formula & symmetry & theory & heat of formation [eV per atom] \\
\hline
Li$_{2}$ZnGe$_{3}$ & P3m1 & DFT-r2SCAN & -0.22 \\
Ti$_{2}$OTe$_{2}$ & I4/mmm & DFT (LDA) & -1.62 \\
Nowotny–Juza LiZnP & - & DFT-PBE & -0.57 \\
CaPt(CN)$_{2}$ & Cmcm & DFT-r2SCAN & -0.46 \\
Zr2CAs & R-3m & DFT-r2SCAN & -1.11 \\
YRh$_{2}$B$_{2}$ & Fddd & DFT-r2SCAN & -0.76 \\
LaPd$_{3}$S$_{4}$ & Pm$\bar{3}$n & DFT-PBE & -0.98 \\
Bi$_{2}$TaO$_{4}$F$_{3}$ & Cm & r2SCAN+D4 & -2.46 \\
PdSnTe & Pca2$_{1}$ & r2SCAN+rVV10 & -0.45 \\
CsScI₃ & P6₃/mmc & DFT-HSE06 & -1.48 \\
WB$_{5}$ & P$\bar{6}$m2 & DFT-r2SCAN & -0.18 \\
CsSnF$_{5}$ & P4/mmm & r2SCAN+rVV10 & -2.92 \\
BaHgBiF & P4/nmm & DFT-r2SCAN & -1.82 \\
RbTlSe2 & I-42d & r2SCAN+rVV10 & -0.76 \\
LuB$_{2}$C$_{2}$ & P4/mbm & DFT-r2SCAN & -0.48 \\
Rb$_{2}$NaLuF$_{6}$ & Fm$\bar{3}$m & DFT-r2SCAN & -3.58 \\